Crystal & Space group & Case & Method & Remark & Step binding energy (most stable step site vs. most stable terrace site, positive if the step is favored) [eV] & Change in step formation energy per unit length when N moves from a terrace site to a step site [meV/Å] & log₁₀(θ_step/θ_terrace) for the most favorable step and terrace sites in the dilute Boltzmann limit at 25 °C & log₁₀(θ_step/θ_terrace) for the most favorable step and terrace sites in the dilute Boltzmann limit at 200 °C & log₁₀(θ_step/θ_terrace) for the most favorable step and terrace sites in the dilute Boltzmann limit at 400 °C \\
\hline
W & Im-3m, cubic & atomic N adsorbate on the (110)-oriented surface, unreconstructed, with the step along [1-11], on the vicinal (5 4 -1) surface with terraces 11.6 Å wide, one N per 8.2 Å of step & DFT-PBEsol & the same calculation in r2SCAN+rVV10 missed its lab check & -0.08 & 10 & -1.4 & -0.9 & -0.6 \\